Compound & Space group & Case & Method & ⟨d$_{NN}$⟩ [Å] & z$_{max}$ − z$_{min}$ of the slab's atomic positions [Å] & Smallest interatomic separation [Å] \\
\hline
Hg$_{3}$SnS$_{4}$ & I-42m & (100) surface, film thickness 12.0 Å & r²SCAN & 2.446 & 11.45 & 2.340 \\